Computed values

At the r²SCAN level, the yttrium–silicon complex (Y_{Al}–Si_{Al}) in wurtzite AlN (space group P63mc) (charge 0, C1 symmetry, atom: the defect's Si, with 4 N as neighbours) shows an on-site force constant (stiffest axis, with all other atoms held) of 32.1 eV/Å², an on-site force constant (middle axis, with all other atoms held) of 26.5 eV/Å² and an on-site force constant (softest axis, with all other atoms held) of 18.4 eV/Å². According to r²SCAN, H diffusion along the coherent interface of Ir(111) with Ru(0001) (CSL-type match of 1:1 surface cells, in-plane rotation 0°, Ru strain 0.5% and 0.5%) (remark: this method missed its lab check; an idealized interface; the defect probably lies lower away from the interface) has a segregation energy from its most stable site in bulk Ir (negative if bound) of -0.37 eV. According to GGA-PBEsol, polar orthorhombic (Pca21) HfO2 with Sr on 6.25% of the cation sites and Ta on 12.5% of the cation sites (stress-free, one quasi-random Hf26Ta4Sr2O64 cell, single domain, axis 1 the long one and 3 along the polarization as counted from fluorite) (remark: not checked against measurements) has a piezoelectric constant d33 of -0.8 pm/V, a piezoelectric constant d31 of -4.7 pm/V, a piezoelectric constant d32 of -2.3 pm/V, a piezoelectric constant d15 of -2.2 pm/V, a piezoelectric constant d24 of 10.5 pm/V and a piezoelectric constant d33,f of a clamped film (along c) of -2.88 pm/V. At the DD-r²SCAN level, a silicon vacancy in zircon-type ZrSiO4 (spin magnetic moments of 1 and 0 μB in charge states -1 and -2, respectively, metastable in charge state -1) (remark: one charge is never the lowest (negative U); such values missed their lab check) shows a vertical emission energy if radiative (electron capture at charge -1) of 2.20 eV, a vertical photoionization energy (electron release from charge -2) of 5.91 eV, a vertical emission energy if radiative (hole capture at charge -2) of 1.77 eV and a vertical photoionization energy (hole release from charge -1) of 5.48 eV. At the r²SCAN+rVV10 level, AlN with dual cation substitution by Mg (16.7%) and Ti (16.7%) in the layered-hexagonal (h-BN-type) phase, layers held planar (pinned to the wurtzite polymorph's (0001) surface mesh, biaxial in-plane strain of -1%, cation disorder from a single Al32Mg8Ti8N48 SQS) (remark: not checked against measurements) shows an energy relative to the wurtzite film of 327.3 meV per formula unit. According to optB88-vdW//rev-vdW-DF2, the ethyl-to-ethylene step CpRu(CO)2Et* → CpRu(CO)2(C2H4)* + H* on Ru(0001) with a precoverage of 7.5 CO per square nanometre (1.59 nm² of surface per periodic cell) (remark: the same calculation in rev-vdW-DF2 missed its lab check on clean surfaces' barriers) has an activation barrier from the adsorbed reactant of 1.09 eV, an energy of the transition state relative to the gas-phase reactant of -1.20 eV and an energy of the transition state less that on the clean surface, both relative to the gas of 0.68 eV. According to rev-vdW-DF2, the band of the bend of OH bonded to Si (mixed with the motion of the slab's own bonds; the higher in wavenumber of 2 such; one mode per cell) at the reacting site before the step O-H* + Si(nPr)Cl3 → O-Si(nPr)Cl2* + HCl on amorphous SiO2 with 4.1 OH per nm² (1.5 nm² cell) (remark: not checked against measurements; one small patch, and a learned potential made the glass; less sure, as it couples to atoms that were held) has an infrared intensity (per cell, field normal to the surface) of 87 km/mol. At the HSE level, the hydrogen–hafnium complex (H_{i}–Hf_{Al}) in alpha-Al2O3 (space group R-3c) (spin magnetic moments of 1 and 0 μB in charge states -1 and -2, respectively, metastable in charge state -1) (remark: such energies were too low in their lab check) shows a vertical photoionization energy (electron release from charge -2) of 2.97 eV and a vertical emission energy if radiative (hole capture at charge -2) of 5.14 eV.